Calculated properties

[B3LYP-D4/C-PCM] the first transition state in the aqueous cleavage of the Si-Ge bond of SiH3-GeH3 (a cluster model of SiGe) by F⁻, 3 further explicit waters, etchant at 1 mol/L, associative path; at this point: Si-F forms: r(Si–Ge_leaving) = 2.449 angstrom, magnitude of the unstable-mode frequency = 115 cm-1, incipient Si–F bond length = 2.174 angstrom, angle between the forming bond and the leaving-group bond = 180 °
[B3LYP-D4/C-PCM] second transition state in the aqueous oxidation of the Si-Ge bond of Si(GeH3)(OH)2-GeH3 (a cluster model of SiGe) by HOCl, 3 further explicit waters, etchant at 1 mol/L, multistep oxidation; at this point: Ge-O forms, Si-Ge breaks and O-Cl breaks: r(Si–Ge_leaving) = 2.479 angstrom, magnitude of the unstable-mode frequency = 259 cm-1
[B3LYP-D4/C-PCM] intermediate in the aqueous oxidation of the Si-Ge bond of SiH(GeH3)(SiH3)-GeH3 (a cluster model of SiGe) by HO2⁻, 3 further explicit waters, etchant at 1 mol/L, multistep oxidation; at this point: adduct: r(Si–Ge_leaving) = 2.406 angstrom, internuclear separation R(Si–O) of the new bond = 1.881 angstrom, ∠(new ligand–central atom–leaving group) = 87 °
[B3LYP-D4/C-PCM] the first transition state in the aqueous cleavage of the Si-Ge bond of Si(GeH3)(OH)2-GeH3 (a cluster model of SiGe) by two HF, 3 further explicit waters, etchant at 1 mol/L, its parts already together, associative path; at this point: Si-F forms: r(Si–Ge_leaving) = 2.389 angstrom, magnitude of the unstable-mode frequency = 81 cm-1, incipient Si–F bond length = 2.261 angstrom, angle between the forming bond and the leaving-group bond = 81 °
[B3LYP-D4/C-PCM] first transition state for Si-Ge bond breaking in aqueous etching of SiGe (cluster model SiH2(GeH3)-GeH3, H2O attack assisted by HF), 3 further explicit waters, etchant at 1 mol/L, direct path with no adduct; at this point: Si-O forms, Si-Ge breaks and H transfer: r(Si–Ge_leaving) = 2.896 angstrom, magnitude of the unstable-mode frequency = 114 cm-1, incipient Si–O bond length = 1.792 angstrom, angle between the forming bond and the leaving-group bond = 171 °
[B3LYP-D4/C-PCM] second intermediate in Si–Ge bond cleavage of Si(GeH3)(OH)2-GeH3 (SiGe cluster model) by HF in water, 3 further explicit waters, etchant at 1 mol/L, associative path; at this point: with the bond broken and a new group on the center: r(Si–Ge_leaving) = 4.421 angstrom, internuclear separation R(Si–F) of the new bond = 1.625 angstrom, ∠(new ligand–central atom–leaving group) = 138 °
[B3LYP-D4/C-PCM] second transition state in the aqueous oxidation of the Si-Ge bond of Si(GeH3)(OH)2-GeH3 (a cluster model of SiGe) by H2O2 with HCl, 3 further explicit waters, etchant at 1 mol/L, its parts already together, multistep oxidation; at this point: Ge-O forms, Si-Ge breaks, O-O breaks and H transfer: r(Si–Ge_leaving) = 2.511 angstrom, magnitude of the unstable-mode frequency = 422 cm-1
[B3LYP-D4/C-PCM] the second transition state in the aqueous oxidation of the Si-Ge bond of SiH2F-GeH3 (a cluster model of SiGe) by HO2⁻, 3 further explicit waters, etchant at 1 mol/L, multistep oxidation; at this point: Ge-O forms, Si-Ge breaks and O-O breaks: r(Si–Ge_leaving) = 2.544 angstrom, magnitude of the unstable-mode frequency = 436 cm-1
[B3LYP-D4/C-PCM] third transition state for Si–Ge bond cleavage in Si(SiH3)2(OH)-GeH3 (SiGe cluster model) by HF in water, 3 further explicit waters, etchant at 1 mol/L, associative path; at this point: 2 H transfers: r(Si–Ge_leaving) = 4.167 angstrom, magnitude of the unstable-mode frequency = 1147 cm-1
[B3LYP-D4/C-PCM] TS2 for cleavage of the Si–Ge bond of the SiGe model cluster Si(GeH3)(OH)2-GeH3 by NH3 in water, 3 further explicit waters, etchant at 1 mol/L, associative path; at this point: Si-Ge breaks (remark: the vibrations don't confirm a saddle): r(Si–Ge_leaving) = 3.439 angstrom, magnitude of the unstable-mode frequency = 14 cm-1
[B3LYP-D4/C-PCM] first intermediate in the aqueous cleavage of the Si-Ge bond of SiH2(GeH3)-GeH3 (a cluster model of SiGe) by F⁻, 3 further explicit waters, etchant at 1 mol/L, associative path; at this point: adduct: r(Si–Ge_leaving) = 2.506 angstrom, internuclear separation R(Si–F) of the new bond = 1.948 angstrom, ∠(new ligand–central atom–leaving group) = 177 °
[B3LYP-D4/C-PCM] 3rd TS for Si-Ge cleavage with HF2⁻(aq) as the etching species and the SiH2(OH)-GeH3 cluster standing in for SiGe, 3 further explicit waters, etchant at 1 mol/L, associative path; at this point: H transfer: r(Si–Ge_leaving) = 7.486 angstrom, magnitude of the unstable-mode frequency = 790 cm-1
[B3LYP-D4/C-PCM] intermediate in the aqueous oxidation of the Si-Ge bond of Si(SiH3)2(OH)-GeH3 (a cluster model of SiGe) by HO2⁻, 3 further explicit waters, etchant at 1 mol/L, multistep oxidation; at this point: adduct: r(Si–Ge_leaving) = 2.622 angstrom
[B3LYP-D4/C-PCM] TS1 for Si–Ge bond cleavage in SiH3-GeH3 (SiGe cluster model) by aqueous OH⁻, 3 further explicit waters, etchant at 1 mol/L, associative path; at this point: Si-O forms: r(Si–Ge_leaving) = 2.382 angstrom, magnitude of the unstable-mode frequency = 108 cm-1, incipient Si–O bond length = 2.425 angstrom, angle between the forming bond and the leaving-group bond = 80 °
[B3LYP-D4/C-PCM] second transition state in the aqueous oxidation of the Si-Ge bond of Si(OSiH3)2(GeH3)-GeH3 (a cluster model of SiGe under its native oxide) by peracetic acid, 3 further explicit waters, etchant at 1 mol/L, multistep oxidation; at this point: Ge-O forms, Si-Ge breaks, O-O breaks and 2 H transfers: r(Si–Ge_leaving) = 2.481 angstrom, magnitude of the unstable-mode frequency = 419 cm-1
[B3LYP-D4/C-PCM] the first intermediate in the aqueous cleavage of the Si-Ge bond of SiH2(OH)-GeH3 (a cluster model of SiGe) by water, 3 further explicit waters, in pure water, associative path; at this point: adduct: r(Si–Ge_leaving) = 2.583 angstrom
[B3LYP-D4/C-PCM] intermediate in the aqueous oxidation of the Si-Ge bond of SiH2(OH)-Ge(GeH3)3 (a cluster model of SiGe) by HO2⁻, 3 further explicit waters, etchant at 1 mol/L, multistep oxidation; at this point: adduct: r(Si–Ge_leaving) = 2.618 angstrom
[B3LYP-D4/C-PCM] SiH3-GeH3 in water, pre-attack state, target bond denoted by the dash: r(Si–Ge_leaving) = 2.390 angstrom
[B3LYP-D4/C-PCM] second TS in the Si-Ge bond-breaking reaction of the SiGe model cluster SiH(OH)2-GeH3 with OH⁻(aq), 3 further explicit waters, etchant at 1 mol/L, associative path; at this point: Si-Ge breaks: r(Si–Ge_leaving) = 2.953 angstrom, magnitude of the unstable-mode frequency = 114 cm-1
[B3LYP-D4/C-PCM] intermediate in the aqueous oxidation of the Si-Ge bond of Si(GeH3)F2-GeH3 (a cluster model of SiGe) by HO2⁻, 3 further explicit waters, etchant at 1 mol/L, multistep oxidation; at this point: adduct: r(Si–Ge_leaving) = 2.403 angstrom, internuclear separation R(Si–O) of the new bond = 1.803 angstrom, ∠(new ligand–central atom–leaving group) = 94 °
[B3LYP-D4/C-PCM] second transition state in the aqueous oxidation of the Si-Ge bond of Si(GeH3)(OH)2-GeH3 (a cluster model of SiGe) by H2O2, 3 further explicit waters, etchant at 1 mol/L, multistep oxidation; at this point: Ge-O forms, Si-Ge breaks, O-O breaks and 2 H transfers: r(Si–Ge_leaving) = 2.509 angstrom, magnitude of the unstable-mode frequency = 444 cm-1
[B3LYP-D4/C-PCM] first transition state in the aqueous oxidation of the Si-Ge bond of Si(GeH3)2(OH)-GeH3 (a cluster model of SiGe) by HO2⁻, 3 further explicit waters, etchant at 1 mol/L, multistep oxidation; at this point: Si-O forms: r(Si–Ge_leaving) = 2.398 angstrom, magnitude of the unstable-mode frequency = 93 cm-1, incipient Si–O bond length = 2.401 angstrom, angle between the forming bond and the leaving-group bond = 80 °
[B3LYP-D4/C-PCM] second intermediate in the aqueous cleavage of the Si-Ge bond of Si(OSiH3)2(GeH3)-GeH3 (a cluster model of SiGe under its native oxide) by HF, 3 further explicit waters, etchant at 1 mol/L, associative path; at this point: with the bond broken and a new group on the center: r(Si–Ge_leaving) = 4.216 angstrom, internuclear separation R(Si–F) of the new bond = 1.624 angstrom, ∠(new ligand–central atom–leaving group) = 168 °
[B3LYP-D4/C-PCM] second TS in the Si-Ge bond-breaking reaction of the SiGe model cluster Si(GeH3)2(OH)-GeH3 with OH⁻(aq), 3 further explicit waters, etchant at 1 mol/L, associative path; at this point: Si-Ge breaks: r(Si–Ge_leaving) = 3.195 angstrom, magnitude of the unstable-mode frequency = 42 cm-1
[B3LYP-D4/C-PCM] intermediate in the aqueous oxidation of the Si-Ge bond of Si(GeH3)2F-GeH3 (a cluster model of SiGe) by H2O2, 3 further explicit waters, etchant at 1 mol/L, multistep oxidation; at this point: adduct: r(Si–Ge_leaving) = 2.400 angstrom, internuclear separation R(Si–O) of the new bond = 1.924 angstrom, ∠(new ligand–central atom–leaving group) = 92 °
[B3LYP-D4/C-PCM] Si(OH)3-GeH3 in water, pre-attack state, target bond denoted by the dash: r(Si–Ge_leaving) = 2.386 angstrom
[B3LYP-D4/C-PCM] the intermediate in the aqueous cleavage of the Si-Ge bond of SiH2(GeH3)-GeH3 (a cluster model of SiGe) by water (helped by H3PO4), 3 further explicit waters, etchant at 1 mol/L, direct path with no adduct; at this point: with the bond broken and a new group on the center (remark: a structure keeps a stray imaginary mode): r(Si–Ge_leaving) = 4.158 angstrom, internuclear separation R(Si–O) of the new bond = 1.707 angstrom, ∠(new ligand–central atom–leaving group) = 101 °
[B3LYP-D4/C-PCM] the intermediate in the aqueous cleavage of the Si-Ge bond of SiH(GeH3)(SiH3)-GeH3 (a cluster model of SiGe) by OH⁻, 3 further explicit waters, etchant at 1 mol/L, direct path with no adduct; at this point: with the bond broken and a new group on the center: r(Si–Ge_leaving) = 4.127 angstrom, internuclear separation R(Si–O) of the new bond = 1.677 angstrom, ∠(new ligand–central atom–leaving group) = 48 °
[B3LYP-D4/C-PCM] SiF3-GeH3 in water, pre-attack state, target bond denoted by the dash: r(Si–Ge_leaving) = 2.375 angstrom
[B3LYP-D4/C-PCM] first transition state in the aqueous cleavage of the Si-Ge bond of Si(OSiH3)(GeH3)2-GeH3 (a cluster model of SiGe under its native oxide) by F⁻, 3 further explicit waters, etchant at 1 mol/L, associative path; at this point: Si-F forms: r(Si–Ge_leaving) = 2.386 angstrom, magnitude of the unstable-mode frequency = 89 cm-1, incipient Si–F bond length = 2.363 angstrom, angle between the forming bond and the leaving-group bond = 75 °
[B3LYP-D4/C-PCM] intermediate in the aqueous oxidation of the Si-Ge bond of Si(GeH3)(OH)2-GeH3 (a cluster model of SiGe) by H2O2 with H3O⁺, 3 further explicit waters, etchant at 1 mol/L, its parts already together, multistep oxidation; at this point: adduct: r(Si–Ge_leaving) = 2.402 angstrom
[B3LYP-D4/C-PCM] 2nd intermediate in Si-Ge cleavage with HF2⁻(aq) as the etching species and the SiH(GeH3)(OH)-GeH3 cluster standing in for SiGe, 3 further explicit waters, etchant at 1 mol/L, associative path; at this point: with the bond broken and a new group on the center: r(Si–Ge_leaving) = 3.604 angstrom, internuclear separation R(Si–F) of the new bond = 1.648 angstrom, ∠(new ligand–central atom–leaving group) = 177 °